Simulation summary

We ran r²SCAN+SOC on Zr3Co in Cmcm and found that its D(E) averaged from about 0.2 eV below to about 0.2 eV above EF is 1.169 states/eV per atom.

When PdNi₂ZnCd₂ in I4mm, no. 107 is calculated with rev-vdW-DF2 (remark: doubtful: it includes the strain energy of another functional's geometry), the formation energy from the elements is -0.15 eV/atom.